{"formula": "epsilon-MoO₃", "case": "P_Mo center, P doping level: 6.25%", "xc": "HSE06", "calculated HOMO-LUMO energy gap ΔE_HL [eV]": 2.266, "net spin magnetic moment per cell [μ_B]": 1, "maximum local spin moment [μ_B]": 0.646}
{"formula": "NiCo₂Rh", "sg": "P3m1", "case": "(11-20) facet, 7.7 Å thick film", "xc": "r2SCAN", "magnetic moment per atom [μB per atom]": 1.32}
{"formula": "Ga₃NiSc₃Si₂", "sg": "P31m", "case": "neutral V_Si center, 27 atoms per supercell", "xc": "LDA", "N(E) within ~0.4 eV of E_F [states/eV per atom]": 0.456}
{"formula": "Pd₂YLa", "sg": "P4/mmm", "case": "Ni_Pd center, 1 of 16 replaced", "xc": "r2SCAN", "cell parameter a [angstrom]": 3.547, "cell parameter along the c axis [angstrom]": 7.255, "average nearest-neighbor distance at the 13-coordinate dopant site [angstrom]": 3.220, "ΔV/V (per-atom volumes) [%]": -0.579}
{"formula": "Hg₂Cd₈Te₃SSe₆", "sg": "Pm", "xc": "HSE06", "remark": "doubtful: it includes the strain energy of another functional's geometry", "mixing enthalpy with respect to R3m Cd₄HgS₂Se₃ and R3m Cd₄HgTe₂Se₃ [meV per atom]": 2.803}
{"formula": "RbICl", "sg": "P-1", "xc": "r2SCAN+D3(BJ)-ATM", "V/N [Å³/atom]": 40.2}
{"formula": "Ge₇SiC₄", "sg": "P3m1", "case": "neutral V_C center (site 4 of 4), 36 atoms per supercell", "xc": "HISS", "N(E) within ~0.4 eV of E_F [states/eV per atom]": 0.148}
{"formula": "wadsleyite (Mg2SiO4)", "sg": "Imma", "case": "Nb substituting for Si, 1 in 4", "xc": "TASK", "calculated largest eigenvalue gap in the neighborhood of the Fermi level [eV]": 3.864, "calculated HOMO-LUMO energy gap ΔE_HL [eV]": 0.919, "experimental value": "undoped Mg2SiO4 (forsterite, Pnma): band gap 8.8 eV"}
{"formula": "La5CuBi3", "sg": "P63/mcm", "case": "Pd substituting for Cu, 1 in 4", "xc": "GAM", "remark": "doubtful: it includes the strain energy of another functional's geometry", "substitution energy [eV]": -1.21}
{"formula": "NaCl-type TmSb", "xc": "PBEsol", "calculated E_gap [eV]": 0.00}
{"formula": "InAuNi₂", "sg": "P4/mmm", "case": "Cu_Au center, 1 of 8 replaced", "xc": "PBEsol", "substitution energy [eV]": 0.29}
{"formula": "CuNi₃CaB", "sg": "P6/mmm", "xc": "HISS", "N(E) within ~0.4 eV of E_F [states/eV per atom]": 0.223}
{"formula": "Pt₄Y₃Ge₄", "sg": "C2/m", "case": "neutral V_Ge center (3-fold site), 33 atoms per supercell, pure elements as reference", "xc": "HSE06", "remark": "doubtful: it includes the strain energy of another functional's geometry", "formation enthalpy [eV]": 2.36}
{"formula": "Na₂KCsSe₂", "sg": "P4mm", "xc": "r2SCAN", "orientationally averaged effective hole mass (harmonic average) [m_0]": 1.228}
{"formula": "WTi₂ZrC₄", "sg": "C2/m", "xc": "HISS", "N(E) within ~0.4 eV of E_F [states/eV per atom]": 0.226}
{"formula": "NbRbS₃", "sg": "Cmc2₁", "case": "(010) facet, 6.1 Å thick film", "xc": "PBEsol", "surface energy γ [J/m^2]": 0.13}
{"formula": "SnTiNb2S8", "sg": "C2", "case": "Bi substituting for Sn, 1 in 4", "xc": "r2SCAN", "remark": "doubtful: it includes the strain energy of another functional's geometry", "substitution energy [eV]": 0.61}
{"formula": "Bi2S3O12", "sg": "C2/c", "xc": "rMS-RPBEl", "calculated largest eigenvalue gap in the neighborhood of the Fermi level [eV]": 4.742, "calculated HOMO-LUMO energy gap ΔE_HL [eV]": 4.742}
{"formula": "InAsF6", "sg": "R-3", "case": "(11-20) surface, 3.8 Å film", "xc": "r2SCAN+SOC", "remark": "doubtful: it includes the strain energy of another functional's geometry", "surface energy γ [J/m^2]": 0.11}
{"formula": "Ca₂GeO₄", "sg": "Fddd", "case": "B_Ge center, 1 of 4 replaced", "xc": "v2-sregTM", "calculated largest eigenvalue gap in the neighborhood of the Fermi level [eV]": 3.131, "calculated HOMO-LUMO energy gap ΔE_HL [eV]": 0.212}
{"formula": "Bi₄PdNi₃Zr₄", "sg": "Fmm2", "xc": "r2SCAN+D3(BJ)", "V/N [Å³/atom]": 22.5}
{"formula": "TiNi5Si", "sg": "P4/mmm", "xc": "LDA", "N(E) within ~0.4 eV of E_F [states/eV per atom]": 0.397}
{"formula": "Pd₂GdSi", "sg": "Pnma", "case": "(100) facet, 7.3 Å thick film", "xc": "r2SCAN", "magnetic moment per atom [μB per atom]": 1.89}
{"formula": "AlInPSb", "sg": "Cc", "xc": "r2SCAN", "calculated smallest direct gap [eV]": 1.420}